First-principles data

Formula	Symmetry	Case	Method	Result	experiment
Ti3ZrSi2Ge2	Pmm2	at a pressure of 4 GPa	GGA-PBE	lattice parameter along the a axis 3.714 angstrom; b 7.553 angstrom; c-axis lattice parameter 4.521 angstrom; crystal density 5.713 g/cc; nearest-neighbor distance averaged over all atoms 2.632 angstrom; minimum distance from Zr to its nearest neighbors 2.720 angstrom	-
PbSnSe2	R-3m	-2.4% equibiaxial strain in (10-10)	GGA-PBEsol	lattice parameter along the a axis 4.308 angstrom; c-axis lattice parameter 20.39 angstrom; crystal density 7.536 g/cc; nearest-neighbor distance averaged over all atoms 2.964 angstrom; minimum distance from Sn to its nearest neighbors 2.947 angstrom; distance from Sn to its farthest first-shell neighbor 2.977 angstrom	-
HgCd4Te5	R3m	+0.8% equibiaxial strain in (0001)	GGA-PBEsol	lattice parameter along the a axis 4.635 angstrom; c-axis lattice parameter 55.83 angstrom; crystal density 6.178 g/cc; nearest-neighbor distance averaged over all atoms 2.817 angstrom; minimum distance from Cd to its nearest neighbors 2.814 angstrom; distance from Cd to its farthest first-shell neighbor 2.825 angstrom	-
NiCo2PtSi8	P4/mmm	at a pressure of 4 GPa	GGA-PBEsol	lattice parameter along the a axis 5.362 angstrom; c-axis lattice parameter 5.475 angstrom; crystal density 6.291 g/cc; nearest-neighbor distance averaged over all atoms 2.311 angstrom; average distance from the Pt site to its 8 nearest neighbors 2.432 angstrom	-
Y2O2Se	P-3m1	uniaxially strained by -2% along [0001]	GGA-PBE	lattice parameter along the a axis 3.866 angstrom; c-axis lattice parameter 6.698 angstrom; crystal density 5.530 g/cc; nearest-neighbor distance averaged over all atoms 2.396 angstrom; minimum distance from O to its nearest neighbors 2.254 angstrom; distance from O to its farthest first-shell neighbor 2.299 angstrom	-
Ni4ZrAs2	P42/mnm	-	GGA-PBEsol	lattice parameter along the a axis 6.992 angstrom; c-axis lattice parameter 3.718 angstrom; crystal density 8.694 g/cc; nearest-neighbor distance averaged over all atoms 2.396 angstrom; minimum distance from Zr to its nearest neighbors 2.800 angstrom; distance from Zr to its farthest first-shell neighbor 3.111 angstrom	-
CoO	Cmc21	-	GGA-PBE	lattice parameter along the a axis 3.197 angstrom; c-axis lattice parameter 5.297 angstrom; crystal density 5.474 g/cc; nearest-neighbor distance averaged over all atoms 1.935 angstrom	CoO (rock salt, Fm-3m): density 6.44 g/cm³ (303 K, X-ray density)
Sb2GaP2As	Cm	-	PBE+D3(BJ)	lattice parameter along the a axis 17.48 angstrom; b 3.801 angstrom; c-axis lattice parameter 9.651 angstrom; crystal density 4.666 g/cc; nearest-neighbor distance averaged over all atoms 2.482 angstrom; angle between the a and c axes of the conventional cell 92.37 deg	-